First-principles data

HSEsol gives ordered Hf₀.₅Zr₀.₅SiO₄ (space group I4̄) (-2.4% biaxial strain parallel to (001)) a calculated lowest direct bandgap of 6.448 eV.